gaseous Zn(NMe2)2, name: bis(dimethylamido)zinc by G0W0@ωB97X-D3(BJ)//ωB97X-D3(BJ) (remark: not checked against measurements) => ionization energy of occupied level 8, counted from the highest, degenerate levels grouped 15.2 eV, ionization energy of occupied level 9, counted from the highest, degenerate levels grouped 15.5 eV, ionization energy of occupied level 10, counted from the highest, degenerate levels grouped 16.8 eV, ionization energy of occupied level 11, counted from the highest, degenerate levels grouped 16.8 eV, ionization energy of occupied level 12, counted from the highest, degenerate levels grouped 16.9 eV, ionization energy of occupied level 13, counted from the highest, degenerate levels grouped 19.8 eV
fluorine substituting for oxygen in amorphous InGaZnO₄ generated with a cooling rate of 3 K/ps, at an O site originally bonded to Zn at 1.97 Å, In at 2.10 Å, In at 2.27 Å, In at 2.45 Å by HISS (remark: a learned potential made the glass; not checked against measurements; one site in one model) => Fermi level, counted upwards from the conduction band minimum, at which the ion takes two electrons and parts into a neutral O vacancy and a distant ion (charge +1) 0.45 eV
amorphous multicomponent oxide with In, Ga and Zn cations in a mole ratio of 2:3:1, Ga atom (with a share of the trapped electrons; neighbours O at 1.90, 1.96 and 2.01 Å; nearest metal Ga at 2.62 Å; 1.43 Å from the defect) at an O vacancy with one H 2.9 Å away (charge -1; as H on metal; the missing O was bonded to 1 In and 2 Ga; the metals nearest to the vacant site are Ga at 1.4 Å, Ga at 1.6 Å, In at 2.2 Å, Ga at 2.8 Å and Ga at 3.5 Å) by LAK on r²SCAN geometries (remark: such values missed their lab check; a learned potential made the glass; metals trap two of the electrons, and in HSE06 such forms are almost never as stable as charge +1) => ⁷¹Ga quadrupole coupling C_Q (eQV_zz/h) -24.3 MHz, electric field gradient asymmetry parameter 0.21
gas-phase ligand transfer Hf(N(CH₃)₂)4 + Al(CH₃)₃ -> Hf(N(CH₃)₂)3(CH₃) + Al(N(CH₃)₂)(CH₃)₂ by PW6B95-D3(BJ)//ωB97X-D3(BJ) (remark: not checked against measurements) => enthalpy change from reactants to products at 298 K 2.6 kJ mol⁻¹
shorted metal-ferroelectric-metal structure of Pca2_1 Hf₀.₅Zr₀.₅O₂(001) with W(110) as top and bottom electrodes, 8 cation planes thick, ordered alloy, bcc W strained to fit the film, abrupt single-domain model, polarization counted from cubic fluorite, with Pt in place of the metal of the electrode's first plane at its top interface, polarized away from the top interface by RPBE on r²SCAN+rVV10 geometries (remark: not checked against measurements; an electrode reconstructed) => out-of-plane electric field in the film (negative when opposite to the polarization) -0.9 MV/cm
RhCl(PF₃)₂ + SiH₂I₂ → RhI(PF₃)₂ + SiH₂ClI (gas-phase ligand exchange) by transition-state theory with Eckart tunneling on PBE0-D3(BJ)//ωB97X-D3(BJ) (remark: not checked against measurements; overstated, as the saddle lies below the reactants) => log10 k at 100 °C (high-pressure limit, k in cm³ molecule⁻¹ s⁻¹) -9.7, log10 k at 200 °C (high-pressure limit, k in cm³ molecule⁻¹ s⁻¹) -9.9, log10 k at 300 °C (high-pressure limit, k in cm³ molecule⁻¹ s⁻¹) -10.6, log10 k at 400 °C (high-pressure limit, k in cm³ molecule⁻¹ s⁻¹) -11.4
gas-phase ion-pair formation e⁻ + Ga(OH)(Me-amd)2 → Ga(OH)(Me-amd)⁺ + Me-amd⁻ + e⁻, Me-amd: N,N'-dimethylacetamidinato by B2GP-PLYP-D3(BJ)//ωB97X-D3(BJ) (remark: not checked against measurements) => thermochemical reaction threshold ΔE(0 K) 7.81 eV
Ge-Si bond oxidation by H₂O₂ + HCl in water (SiGe, cluster model GeH₂(SiH₃)-SiH₃), 3 further explicit waters, etchant at 1 mol/L, its parts already together, one-step oxidation by LC-ωPBE-D3(BJ)/SMD//B3LYP-D4 (remark: this method missed its lab check) => transition-state Gibbs free energy relative to separated reactants, Ge-O and Si-O formation, Ge-Si and O-O cleavage and 2 H transfers at 25 °C 147.9 kJ mol⁻¹